First-principles data

## m-HfO2, Sc-for-Hf substitution next to a Ta-for-Hf substitution (ScHf–TaHf), charge -1, spin 1/2, about C1 symmetry, nucleus: O with 1 Ta at 2.02 Å and 2 Hf at 2.07 to 2.12 Å, 2.02 Å from the atom with the most spin
r2SCAN on HSE06 geometries results
remark: the sign means little, as η is near 1
nuclear quadrupole coupling constant of ¹⁷O: -1.42 MHz

## rutile TiO2, Pd-for-Ti substitution (PdTi), charge +2, spin 1, about Cs symmetry, nucleus: Ti with 6 O at 1.81 to 2.14 Å, 2.14 Å from the atom with the most spin
r2SCAN on HSE06 geometries results
remark: a lower, rearranged state exists
Voronoi spin population of the atom: -0.034 electrons

## interstitial oxygen in amorphous indium gallium zinc oxide (In:Ga:Zn = 3:1:2), site hosting a peroxo group at defect charge 0, one O neighboring Zn at 1.93 Å and In at 2.44 Å, its partner three In at 2.27, 2.31 and 2.32 Å, Fermi level at the bottom of the conduction band, with respect to 1/2 O2
HSE06 (relaxed in HSE06) results
remark: a learned potential made the glass; not checked against measurements, and a related check on crystals missed; one site in one model; includes a lasting rearrangement of the glass; a lower form of another sort isn't counted
E_f (q = -1): 0.51 eV

## excess nitrogen atom in a-Ti35Al15N50, in one cell, at the most stable site, with nearby atoms Al 1.84, Ti 1.89, Ti 2.06, Ti 2.26, Ti 2.40 Å away, without zero-point energy
RPBE on rescaled r2SCAN geometries results
remark: not checked against measurements; a learned potential made the glass
solution energy E_sol at the lowest-energy site (per atom, referenced to N2 gas): -1.81 eV

## aqueous cleavage of the Si-Si bond of SiF-Si at a corner of a ten-atom cage cut from silicon and capped with H, as on a (111) face (a cluster model of silicon) by acid hydrolysis with H3O⁺, plus 3 explicit H2O, etchant conc. 1 M, proceeding directly with no adduct on a path other than the lowest found
ωB97M-V/SMD//B3LYP-D4 results
remark: this method missed its lab check; a structure keeps a stray imaginary mode; probably too high, as the hydronium must stay beside the bond
ΔG‡(25 °C, largest rise from reactants or any earlier minimum): 167.4 kJ/mol

## gaseous Si(CH2tBu)F3, name: trifluoro(neopentyl)silane
G0W0@ωB97X-D3(BJ)//ωB97X-D3(BJ) results
ionisation energy of occupied level 7, counted from the highest, degenerate levels grouped: 15.3 eV
ionisation energy of occupied level 8, counted from the highest, degenerate levels grouped: 15.5 eV
ionisation energy of occupied level 9, counted from the highest, degenerate levels grouped: 15.7 eV
ionisation energy of occupied level 10, counted from the highest, degenerate levels grouped: 15.7 eV
ionisation energy of occupied level 11, counted from the highest, degenerate levels grouped: 16.2 eV
ionisation energy of occupied level 12, counted from the highest, degenerate levels grouped: 16.3 eV

## the reaction HCOOH* → HCOO* + H* on Ir(100)
harmonic transition-state theory on r2SCAN+rVV10//rev-vdW-DF2 results
remark: the same calculation in rev-vdW-DF2 missed its lab check on barriers
log₁₀ of the forward rate constant kf (s⁻¹) at 200 °C: 10.3
log₁₀ of the forward rate constant kf (s⁻¹) at 300 °C: 10.7
log₁₀ of the forward rate constant kf (s⁻¹) at 400 °C: 11.1
log10 of the reverse rate coefficient in s⁻¹ per surface site at 300 °C, for unit coverages of the reacting species: 2.4
log₁₀ of the surface reaction probability per collision from the gas phase at 300 °C: 0.0

## free-standing rutile (P42/mnm) SnO2(110) slab with 4 cation layers, 2×1 supercell, 4 HF adsorbed on each surface per 43 Å² cell
r2SCAN on r2SCAN+rVV10 geometries results
remark: not checked against measurements
E_surf (mean of both faces, relative to the crystal and free HF at 0 K): -0.7 J/m²
excess energy over bulk rutile (space group P42/mnm) and isolated HF at 0 K: -241.9 meV per cation
adsorption energy per HF relative to the bare film (negative if favorable): -1.358 eV